According to r2SCAN+U, CaUF6 [Fm-3m, No. 225] has a volume of 21.9 Å³ per atom.